DFT results

Q: What does DFT (LDA) give for AlTi₄Sb (P-1)?
A: The average DOS within approximately ±0.4 eV of the Fermi level is 0.939 states/eV per atom.

Task: estimate the r2SCAN+rVV10 result for Zn₆CuMn (P4/mmm).
Answer: calculated VBM–CBM gap 0.0 eV

Task: estimate the DFT-PBEsol result for Al₂RhPt (I-4m2).
Answer: V/N 14 Å³ per atom

Q: What does WC give for Ra₂NaO₆Br (Fm-3m)?
A: The electron band mass is 0.41 m0.